First-principles data

hexagonal La₂O₃, O interstitial neighboring Ge at the La position (Oᵢ–Ge_La), charge +2, spin 1/2, about C1 symmetry, nucleus: La with 8 O at 2.31 to 3.20 Å, 2.58 Å from the atom with the most spin by r²SCAN on HSE06 geometries (remark: the isotropic part lacks core polarization) → ¹³⁹La isotropic hyperfine coupling constant -9.55 MHz, anisotropic ¹³⁹La hyperfine coupling constant b (A∥ = a + 2b) 1.95 MHz